Crystal; Case; Functional; Remark; s-orbital spin population in the atom's PAW sphere [electrons]; np↑ − np↓ within the atomic PAW sphere [electrons]; nd↑ − nd↓ in the atom's PAW sphere [electrons]
a-InGaZnO4 (low density, 5.53 g/cc); "Zn atom (neighbours O at 1.90, 2.00, 2.02 and 2.11 Å; H at 1.78 Å; nearest metal Ga at 2.83 Å; 1.78 Å from the defect) at interstitial H (charge 0; as H on metal; nearest metals Zn at 1.8 Å, Zn at 1.8 Å, Zn at 2.5 Å, Zn at 2.6 Å and Ga at 2.8 Å)"; LAK on r2SCAN geometries; "a learned potential made the glass; the structure isn't a minimum in HSE06; this form is never the stable one in HSE06"; -0.013; -0.007; 0.088